Simulation summary

HSE06 ΔSCF on r²SCAN geometries predicts that a Ga atom (with a share of the trapped electrons; neighbours O at 1.85, 1.86 and 1.88 Å; nearest metal In at 2.69 Å; 1.16 Å from the defect) at an O vacancy (charge 0; the missing O was bonded to 2 In and 1 Ga; nearest metals Ga at 1.2 Å, In at 1.8 Å, In at 2.6 Å, Ga at 3.3 Å and Zn at 3.6 Å) in amorphous InGaZnO4 of low density (5.53 g/cm³) (remark: not checked against measurements; a learned potential made the glass) has a Ga 2p BE shift vs. mean Ga BE of the defect-free film of -0.87 eV.

r²SCAN+rVV10 predicts that SiCl₄ adsorbate on Cl-modified α-cristobalite SiO₂(101) (Cl: 4.9 nm⁻²) (coverage 0.61 per nm², intact) has an E_def,surf of 0.02 eV, an adsorbate contribution to the deformation energy of 0.00 eV, an E_int between the deformed adsorbate and surface of -0.34 eV, a nonlocal correlation contribution to the adsorption energy (dispersion) of -0.29 eV, a change in zero-point energy upon adsorption of 0.01 eV and a largest harmonic wavenumber of the adsorbed species of 613 cm⁻¹.